DFT results

compound & space group & system & functional & remark & substitution energy [eV] \\
\hline
Cu3Nb2O8 & P-1 & Ce substituting for Nb, 1 in 4 & PET-OMat-S (machine-learned potential) & not the ground state & -0.76 \\
monoclinic NbTe$_{4}$ & C2/c & substitutional Fe impurity at the Nb site, 1 in 6 & PET-OMat-S (machine-learned potential) & - & 2.44 \\